Simulation summary

Within DFT-PBEsol, the band of the Si-O stretch of OH bonded to Si (the higher in wavenumber of 2 such; one mode per cell) at the reacting site before the step O-H* + O-HfCl3* → (O)2HfCl2* + HCl (earlier: HfCl4 binds at O-H and loses Cl as HCl) on amorphous SiO₂ with a surface OH density of 4.1 nm⁻² (1.5 nm² surface cell) (remark: one small patch, and a learned potential made the glass) is found to have a mean bond distance of the stretching bonds of 1.598 Å.